Simulation summary

isolated system of one neutral cesium atom and one neutral iridium atom, lowest state found, referenced to the free atoms by scalar-relativistic CCSD(T) (remark: not checked against measurements) -> interaction energy ΔE_int at 0.45 Å 6200.7 eV, interaction energy ΔE_int at 0.5 Å 4479.1 eV, interaction energy ΔE_int at 0.9 Å 540.1 eV, interaction energy ΔE_int at 1 Å 340.8 eV, interaction energy ΔE_int at 1.1 Å 215.4 eV
a-InZnO (In:Zn = 5:1), In atom (bonded to 5 O; 3.52 Å from the defect) at an O vacancy (charge 0; the missing O was bonded to 1 In and 2 Zn; nearest metals In at 1.7 Å, Zn at 1.7 Å, Zn at 2.6 Å, In at 3.5 Å and In at 3.6 Å) by DFT-r2SCAN (remark: not checked against measurements; a learned potential made the glass; with the core hole its sign may differ) -> initial-state chemical shift of the In 1s binding energy from its mean in the defect-free film -0.31 eV, change in the atom's initial-state In 1s binding energy on introducing the defect -0.10 eV
In₂O₃ in the amorphous phase, O atom (bonded to 4 In at 2.12 to 2.22 Å) (the lower in coupling of 2 such), defect-free, melt-quenched sample 3 by HSE06 on r2SCAN geometries (remark: such values missed their lab check; a learned potential made the glass) -> ¹⁷O C_Q -2.62 MHz
amorphous HfO₂ with 6.7 OH/nm², trimethylgallium adsorbed, lateral cell area 1.19 nm², under 10 Pa of gas by transition-state theory on optB88-vdW//r2SCAN+rVV10 (remark: not checked against measurements; one patch of a glass that a learned potential made) -> lg θeq for molecular adsorption at 250 °C, with no reactions considered -4.7
a-InGaO (In:Ga = 1:1), In atom (bonded to 5 O; 3.50 Å from the defect) at interstitial H (charge +1; as a hydroxyl; nearest metals In at 2.7 Å, Ga at 2.7 Å, In at 2.7 Å, Ga at 2.8 Å and In at 2.9 Å) by DFT-r2SCAN (remark: such values missed their lab check, which had only other elements; a learned potential made the glass; includes a lasting rearrangement of the glass) -> ¹¹⁵In nuclear quadrupole coupling constant (C_Q) 282 MHz, electric field gradient asymmetry parameter 0.52
the gas-phase dissociation GaHF → GaH + F by ωB97M-V//ωB97X-D3(BJ) (remark: not checked against measurements) -> bond dissociation energy at 0 K 3.95 eV
single Cu adatom on H-terminated Si(111) (one H per surface Si atom) by DFT-PBEsol (remark: the same calculation in r2SCAN+rVV10 missed its lab check on barriers; the adatom is metastable, as it's lower once it enters or rearranges the surface) -> Ed (hopping, easiest direction) 0.135 eV
gas-phase reaction BH2(iPr) → BH3 + propene by PBE0-D3(BJ) (remark: the same calculation in ωB97M-V missed its lab check; the saddle lies below the separated products) -> single-step enthalpy barrier at 298 K 64.5 kJ mol⁻¹, activation entropy ΔS‡ at T = 298 K and p = 1 bar for a single step -5 J/(mol K)
N1 W2 in I4₁/amd, tetragonal by DFT-r2SCAN -> incompressibility 364 GPa
antipolar orthorhombic (Pbca) Hf0.5Zr0.5O2 with Gd on 12.5% of the cation sites, Ge on 6.25% of the cation sites and compensating vacancies on 3.12% of the O sites, stress-free, one quasi-random Hf13Zr13Gd4Ge2O62 cell by HSE06 on r2SCAN+rVV10 geometries (remark: not checked against measurements) -> energy difference from the polar Pca2_1 phase, E − E(Pca2_1) 13.6 meV per formula unit
bond-breaking step that turns adsorbed TiBr₄ into adsorbed TiBr₃ plus bromine adatom on N/Ti-terminated TiN(100) by harmonic transition-state theory on rev-vdW-DF2 (remark: this method missed its lab check on barriers) -> log10 k_fwd (s⁻¹) at 200 °C 2.6, log10 k_fwd (s⁻¹) at 300 °C 4.5, log10 k_fwd (s⁻¹) at 400 °C 5.7, log10 of the backward rate constant in site⁻¹ s⁻¹ at 300 °C and unit coverages 9.9, log10 of the reactive sticking coefficient at 300 °C 0.0
w-AlN:(Be,O) with Be substituting 8.33% of cations and O substituting 8.33% of anions, cell and ions relaxed to zero stress, single Al₄₄Be₄N₄₄O₄ SQS cell by r2SCAN+rVV10 -> average effective coordination number of O 3.0, average bond length lav of O 1.829 Å
W in Im-3m, interstitial H at the coherent twin boundary on (112) by PBEsol on r2SCAN geometries (remark: not checked against measurements) -> defect–fault interaction energy at the energetically preferred fault site, negative if attractive -0.634 eV
layered hexagonal (held flat) GaN with B on 16.7% of the cation sites, clamped to the wurtzite phase's (0001) plane at -3% biaxial strain, one quasi-random Ga40B8N48 cell by r2SCAN+rVV10 -> average effective coordination number of Ga 3.2, average bond length lav of Ga 1.849 Å, average effective coordination number of B 3.0, average bond length lav of B 1.466 Å, average effective coordination number of N 2.5, average bond length lav of N 1.696 Å
HfSiO4 in I41/amd, Al on Hf's site, with the pure elements as reservoirs by r2SCAN with HSE06 band edges (remark: not checked against measurements) -> E_form (EF at midgap) 4.08 eV, energetically most favorable charge state, Fermi level halfway between VBM and CBM -1 e
2H-MoSe₂, substitutional Mg impurity at the Mo site by r2SCAN+rVV10 with HSE06 band edges -> acceptor ionization energy (-/0) 0.35 eV, charge-state transition level (-/0) under the CBM 1.05 eV, charge-state transition level (2-/-) referenced to the VBM 0.99 eV, charge-state transition level (2-/-) under the CBM 0.41 eV
(110) slab in vacuum with 10 cation layers cleaved from bulk rock-salt MgO (space group Fm-3m), (2×2) cell, 5 HF(ads)/50 Å² on each side by one-shot HSE06 on r2SCAN+rVV10 orbitals and geometries (remark: not checked against measurements) -> surface energy σ (mean of both faces, relative to the crystal and free HF at 0 K) -1.6 J m-2, energy relative to the bulk rock salt (Fm-3m) phase and free HF at 0 K -251.8 meV per cation, E_ads per HF on the clean slab (negative if exothermic) -2.499 eV
zinc blende Ga0.75Sc0.25N with Lu on 4.17% of the cation sites, stress-free, one quasi-random Ga34Sc12Lu2N48 cell by r2SCAN+rVV10 -> volume per cation 24.47 Å³
cleavage of the Mo(CO)₄–PF₃ bond in gas-phase Mo(CO)₄(PF₃) by PBE0-D3(BJ)//ωB97X-D3(BJ) (remark: not checked against measurements) -> bond dissociation energy at 0 K 1.55 eV
SiO₂(101) surface (α-cristobalite) bearing 4.9 OH/nm² as single silanols, reaction O-Hf(C5H5)(NMe2)2* + H → O-Hf(C5H5)(NMe2)(NMeCH2)* + H2 (hydrogen abstraction by a radical; following O-H* + HfCp(NMe2)3 → O-Hf(C5H5)(NMe2)2* + HNMe2; the grafted Hf is bonded to one O of the surface), periodic surface cell, 1.63 nm² by r2SCAN+rVV10 -> d(H–H) at the TS (bond formed) 1.18 Å, R(C-H) in the transition-state geometry, bond broken 1.20 Å, lower bound on the magnitude of the imaginary frequency at the transition state 535 cm^-1
4H-SiC, C–O complex (Cᵢ–Oᵢ), 4H polytype, charge +2, on the C site with 4 Si at 1.88 to 1.90 Å, atom: C with 2 C at 1.39 to 1.43 Å and 1 Si at 1.75 Å, part of the defect by PBEsol ΔSCF on r2SCAN geometries (remark: such values missed their lab check; less sure, as charge may have moved towards the hole) -> C 1s core-level binding energy shift relative to the average over C sites in the perfect crystal 2.00 eV
AlH₂(CH₂CHCH₂)* → AlH₂* + CH₂CHCH₂* on Al/Ni-terminated NiAl(110) by rev-vdW-DF2 (remark: this method missed its lab check) -> activation energy from the adsorbed reactant 0.57 eV, transition-state energy referenced to the vapor-phase reactant -1.55 eV
Ru(0001) (clean surface), inhibitor layer of pivalic acid (bound by tBuCOOH → C5H9O2* + ½ H2), simulation cell cross-section 1.57 nm² by RPBE//r2SCAN+rVV10 (remark: r2SCAN+rVV10 missed its lab check on layers' densities and losses) -> differential reaction energy per molecule between coverages of 3.8 and 4.4 nm⁻² 3.75 eV
InGaZnO₄ in the amorphous phase, Ga atom (neighbours O at 1.86, 1.90 and 1.90 Å; H at 1.54 Å; nearest metal Ga at 3.16 Å; 1.54 Å from the defect) at an O vacancy holding one H (charge -1; as H on metal; the missing O was bonded to 1 In and 2 Ga; nearest metals Ga at 1.5 Å, Zn at 1.6 Å, Zn at 2.3 Å, Ga at 2.5 Å and Ga at 3.0 Å) by LAK on r2SCAN geometries (remark: such values missed their lab check; a learned potential made the glass; metals trap two of the electrons, and in HSE06 such forms are almost never as stable as charge +1) -> ⁷¹Ga quadrupole coupling C_Q (eQV_zz/h) -27.1 MHz, electric field gradient asymmetry parameter 0.35
a-InZnO (In:Zn = 2:1), O atom (bonded to 4 In; 3.62 Å from the defect) at interstitial H (charge -1; as a hydroxyl; nearest metals Zn at 2.6 Å, In at 2.7 Å, In at 2.8 Å, Zn at 2.9 Å and In at 3.1 Å) by DFT-r2SCAN (remark: such values missed their lab check; a learned potential made the glass; it may ionize in a larger cell; metals trap two of the electrons, and in HSE06 such forms are almost never as stable as charge +1) -> ¹⁷O C_Q -1.67 MHz, electric field gradient asymmetry parameter 0.80
PtAl2 in Fm-3m, Pt-Al divacancy by PBEsol + transition-state theory with r2SCAN vibrations (remark: the same calculation in r2SCAN missed its lab check on diffusion in compounds) -> lg D of the migrating defect, D in cm² s⁻¹, 300 °C -11.0
reaction TaO₂Br(g) + e⁻ → TaO₂(g) + Br⁻(g) by PBE0-D3(BJ)//ωB97X-D3(BJ) (remark: not checked against measurements) -> 0 K thermochemical limit for the reaction 0.63 eV
a bilayer of MoSSe (S-Mo-Se from the bottom) with its upper layer shifted 7/12 of the cell's long diagonal from AbA AcA stacking, sites lettered from the bottom, anions in capitals, AbA BaB is at 1/3 by r2SCAN+rVV10 (remark: not checked against measurements) -> total energy referenced to the AbA BaB-stacked structure 21.35 meV per unit cell, d_int (distance between the layers' facing atomic planes) 3.298 Å, ΔV (top vacuum − bottom vacuum) 1385.3 mV
Si₃Ge (space group P-4m2) in which Ga replaces 6.25% of the Ge atoms (7.5×10²⁰ cm⁻³), atomically ordered alloy, neutral dopants on a regular lattice, r2SCAN cell of the dopant-free crystal, SOC off by TASK on r2SCAN geometries (remark: not checked against measurements) -> hole–dopant scattering potential (rms matrix element × cell volume) for states 0.57 Å⁻¹ apart and 0.32 eV from the band edge 79 eV Å³
diamond (C), interstitial Zn atom, q = +2, no scattering by free electrons or holes by r2SCAN + T-matrix and Boltzmann transport (remark: this method missed its lab check on dopants that give free carriers; may not be converged in the phonon mesh) -> threshold defect concentration (10% decrease in lattice thermal conductivity κ_lat, 300 K) 9e+17 cm^-3, threshold defect concentration (50% decrease in lattice thermal conductivity κ_lat, 300 K) 1e+19 cm^-3
B3 (zinc blende) GaN substitutionally doped with 4.17 cation% Be and 4.17 anion% O, cell and ions relaxed to zero stress, single Ga₄₆Be₂N₄₆O₂ SQS cell by HSE06 on r2SCAN+rVV10 geometries (remark: not checked against measurements) -> total energy difference with respect to the wurtzite phase 19.4 meV per formula unit
CF₃C(O)₂CHC(CF₃)O/Ir(211) by r2SCAN+rVV10//rev-vdW-DF2 (remark: the same calculation in rev-vdW-DF2 missed its lab check) -> ΔE_form (ref. H₂O(g), CH₄(g), HF(g), H₂(g)) 8.82 eV